Simulation summary

## MnPdTe2 [R3m]
HSE06 results
remark: doubtful: it includes the strain energy of another functional's geometry
energy of formation: -0.44 eV per atom

## AlGa₂B₂As₅ [R3m]
r2SCAN+SOC results
remark: doubtful: it includes the strain energy of another functional's geometry
energy of formation: -0.15 eV per atom

## Nb₅SeO [Cmmm]
r2SCAN+rVV10 results
remark: doubtful: it includes the strain energy of another functional's geometry
energy of formation: -0.76 eV per atom

## NiY₃Te [P2₁/m]
HSE06 results
energy of formation: -0.81 eV per atom

## Pb₂MgI₆ [C2/m], 2D sheet, 1 layer
rVV10 results
energy of formation: -1.03 eV per atom

## NbTi₂P [Cmcm]
MACE-MPA-0 (machine-learned potential) results
energy of formation: -0.83 eV per atom

## ZrNiSi [P63mc]
LDA results
remark: doubtful: it includes the strain energy of another functional's geometry
energy of formation: -0.90 eV per atom

## ordered Cd₀.₂Zn₀.₈Se₀.₆Te₀.₄ [Imm2]
mBEEF results
remark: doubtful: it includes the strain energy of another functional's geometry
energy of formation: -0.62 eV per atom

## Pd₂BaGeAs [I4/mmm]
HSE06 results
remark: doubtful: it includes the strain energy of another functional's geometry
energy of formation: -0.87 eV per atom

## ordered SnS₁.₅Te₀.₅ [Pmc2₁]
HSE06+D3(BJ) results
remark: doubtful: it includes the strain energy of another functional's geometry
energy of formation: -0.44 eV per atom

## Ga₃B₅N₇As [R3m]
HSE06+D3(BJ) results
energy of formation: -0.59 eV per atom

## Ta2WTe3S3 [Cm]
PET-MAD-S 1.6 (machine-learned potential) results
remark: doubtful: it includes the strain energy of another functional's geometry
energy of formation: -0.67 eV per atom